SiO₂/Si₃N₄, added B atom (bonded to 3 N at 1.46 to 1.50 Å; 6.6 Å into the amorphous Si3N4 from the interface) at a Si dangling bond (backed by three N) with B in place of the Si (charge 0; 6.6 Å into the amorphous Si3N4 from the interface) in a stack by PBEsol ΔSCF on HSE06 geometries (remark: atoms' shifts narrowly missed their lab check; one small model of the interface) => core-level B 1s binding energy (from the valence band maximum of amorphous Si3N4, calibrated to one measured line) 190.72 eV
HfO2/SiO2 on Si0.75Ge0.25(001) strained to Si, added B atom (bonded to 1 O at 1.33 Å and 2 Ge at 2.07 to 2.08 Å; 0.9 Å into the Si0.75Ge0.25 from the Si0.75Ge0.25/SiO2 interface at the channel's lower face) at a Si dangling bond (backed by two Ge and one O) with B in place of the Si (charge 0; 0.9 Å into the Si0.75Ge0.25 from the Si0.75Ge0.25/SiO2 interface at the channel's lower face) in a stack by HSE06 ΔSCF (remark: atoms' shifts narrowly missed their lab check; one small model of the interface; the alloy is an ordered stand-in) => core-level B 1s binding energy (from the valence band maximum of Si0.75Ge0.25, calibrated to one measured line) 189.93 eV
fluorinated m-HfO₂(001) with 7.6 bridging F/nm², B atom (bonded to 3 Cl, and to O of the surface) of intact adsorbed BCl3, adsorption density 0.95 nm⁻² by r²SCAN ΔSCF on r²SCAN+rVV10 geometries (remark: its lab check passed, but had no case like this; one of several forms of this termination; the surface is metastable, as it has a lower form; partly dissociated, with a bond stretched by over 18%) => core-level B 1s binding energy (from the vacuum level of the adsorbate-free surface, calibrated to one measured line) 198.20 eV
bare Co(0001), B atom (bonded to 3 Cl, and to 3 Co of the surface) of intact adsorbed BCl3, coverage 1.19 per nm² by r²SCAN ΔSCF on r²SCAN+rVV10 geometries (remark: its lab check passed, but had no case like this; at best metastable, as a reacted form is lower) => core-level B 1s binding energy (from the Fermi level, calibrated to one measured line) 191.50 eV
La-doped HfO2/SiO2 on Si(001), added B atom (bonded to 1 O at 1.35 Å and 2 Si at 2.08 Å; 1.0 Å into the Si from the Si/SiO2 interface at the channel's lower face) at a Si dangling bond (backed by two Si and one O) with B in place of the Si (charge 0; 1.0 Å into the Si from the Si/SiO2 interface at the channel's lower face) in a stack by r²SCAN ΔSCF on HSE06 geometries (remark: atoms' shifts narrowly missed their lab check; one small model of the interface) => core-level B 1s binding energy (from the valence band maximum of Si, calibrated to one measured line) 189.76 eV
H-terminated Si(111) (one H per top-layer Si atom), B atom (bonded to 4 H, and to Si of the surface) of intact adsorbed BH3, adsorption density 0.87 nm⁻² by HSE06 ΔSCF on r²SCAN+rVV10 geometries (remark: its lab check passed, but had no case like this) => core-level B 1s binding energy (from the vacuum level of the adsorbate-free surface, calibrated to one measured line) 192.74 eV
clean Cu₂O(111) surface, B atom (in B2H6; bonded to 4 H, and to Cu of the surface) of reacted B2H6 (rearranged), adsorption density 0.81 nm⁻² by PBEsol ΔSCF on r²SCAN+rVV10 geometries (remark: its lab check passed, but had no case like this; another termination may be more stable; the surface is metastable, as it has a lower form; includes a rearrangement of the slab; other products may be lower) => core-level B 1s binding energy (from the vacuum level of the adsorbate-free surface, calibrated to one measured line) 193.91 eV
Ge(100)-(2×1) with one OH and one H coadsorbed on each dimer in a non-alternating arrangement along the row, B atom (in BCl2; bonded to 2 Cl, and to O of the surface) of reacted BCl3 (split into BCl2HO (with OH from the slab, with no bond to the surface) and Cl (on Ge)), adsorption density 0.78 nm⁻² by PBEsol ΔSCF on r²SCAN+rVV10 geometries (remark: its lab check passed, but had no case like this; other products may be lower; less sure, as electrons probably drifted into a level that the hole pulls down) => core-level B 1s binding energy (from the vacuum level of the adsorbate-free surface, calibrated to one measured line) 197.43 eV